Calculations on YNbSi (P4/nmm) with r²SCAN yield an electronic density of states near the Fermi level (within about 0.2 eV) of 0.989 states/eV per atom.
With MGGAC, we obtain for MgHf2Ir3 (110) (P4/mmm) (slab thickness = 4.4 Å) a work function φ of 4.2 eV.
With r²SCAN, we obtain for the (100) surface of Sr2CeO4 (Pbam) (15.2 Å film) a theoretical smallest direct gap of 2.389 eV.
With r2SCAN+D3(BJ), we obtain for a neutral Se vacancy (site 10 of 10) in Hf2Zr2TiSe10 (P3m1) (45-atom cell, from the pure elements) an E_form of 4.1 eV.
Calculations on SrMgSn (100) (Pnma) (slab thickness = 16.2 Å) with r2SCAN+rVV10 yield a work function φ of 4.2 eV.
Calculations on VPd5 (010) (Cmmm) (slab thickness = 5.7 Å) with r²SCAN yield a magnetic moment per atom of 0.2 μB/atom.
Calculations on the (110) surface of thortveitite-type Ca2As2O7 (C2/m) (5.5 Å film) with HISS (remark: doubtful: the cells may differ in a second way, such as a distortion that only some of them made, so their differences needn't come from the stated change) yield a theoretical bandgap of 6.5 eV.
Calculations on CuIn (I4/m) with HSE (remark: doubtful: it includes the strain energy of another functional's geometry) yield a ΔE_f of 0.1 eV per atom.